First-principles data

| compound | case | theory | remark | activation energy of the forward reaction from the local Arrhenius slope at 250 °C [eV] | decadic logarithm of the rate constant for the forward step in s⁻¹ at 250 °C | log10 of the rate constant of the reverse reaction in s⁻¹ at 250 °C |
|---|---|---|---|---|---|---|
| amorphous Al2O3 surface bearing 7.2 OH groups per nm² | reaction C2H5S* + H* → EtSH at a full inhibitor layer of ethanethiol (bound by EtSH + OH* → C2H5S* + H2O; 4.5 per nm²), 1.11 nm² cell | transition-state theory on HSE06-D3(BJ)//r2SCAN+rVV10 | r2SCAN+rVV10 missed its lab check on layers' densities and losses; an unconfirmed saddle; one patch of a glass that a learned potential made; the slab has a lower form; with estimated vibrations | 0.95 | 4.3 | 11.3 |